At the DFT (PBEsol) level, Sn₅S₂Se₂Te in Imm2 shows a longest Sn bond length in the first coordination shell of 3.124 Å.

At the DFT (PBEsol) level, AlB2-type BaGa₂ shows a lowest zone-center optical phonon frequency (negative if imaginary) of 78.65 cm^-1.

At the DFT (PBEsol) level, brookite titanium(IV) oxide (+0.8% (010) biaxial strain) shows a longest O bond length in the first coordination shell of 2.062 Å and a strain along the (010) plane normal of -0.904 %.

According to DFT (PBEsol), Ni3C in Pnma has a volume of 9.0 Å3/atom.

At the HSE06@PBE level, hafnium zirconate in Pc (uniaxial strain ∥ [010]: -2%) shows a theoretical VBM–CBM gap of 5.94 eV.

According to DFT (PBEsol), β-titanium (remark: doubtful: the cell is unstable against strain in DFT) has a C11 of 99.60 GPa, a C12 of 118.9 GPa and a C44 of 39.79 GPa.

At the MACE-MPA-0 (machine-learned potential) level, Ba2TiSnO6 in Pmm2 shows a volume of 14.0 Å3/atom.

According to SevenNet-l3i5 (machine-learned potential), Pb2TiHfO6 in P4/mmm (remark: without LO-TO splitting) has a top zone-centre optical mode of 770 cm^-1.

According to DFT (r2SCAN), barium titanium ruthenium oxide (Ba₂TiRuO₆) in Fm3̄m has a theoretical VBM–CBM gap of 0.00 eV.

According to DFT (PBEsol), cobalt palladium gallium nitride (Co₆PdGaN₂) in P4/mmm (shear strain of +4.5% between the [110] and [001] directions) has a mean distance to the closest neighbouring atom of 1.998 Å, a shortest Ga–X distance (X in the first shell) of 2.527 Å and a longest Ga bond length in the first coordination shell of 2.625 Å.

At the DFT (PBEsol) level, Cu2ZnSnSe4 in I-42m (-1.6% biaxial strain in the (001) plane) shows a strain along the (001) plane normal of 2.038 %.

According to DFT-LDA, Ge2BiSb3Se8 in C222 has an E_form of -0.16 eV per atom.

According to DFT (r2SCAN), GeTiO₄ in P312 (remark: doubtful) has a directionally averaged hole effective mass (harmonic mean) of 2.540 m_0.

According to PBEsol+D3(BJ), CuInC₂O₆ in R3̄ (+0.75% (0001) biaxial strain) has a total energy per atom referenced to zero strain of 0.688 meV atom⁻¹ and an avg. in-plane stress (+ = tension) of 1.411 GPa.

According to DFT (PBE), CoPtAl₂ intermetallic in P4/mmm has a unit-cell edge length a of 2.993 Å, a cell length c of 5.909 Å, a ρ_calc of 9.659 g/cm3 and a mean distance to the closest neighbouring atom of 2.546 Å.

At the DFT (PBE) level, Al6P4AsSb in Cm shows an E_form of -0.48 eV per atom.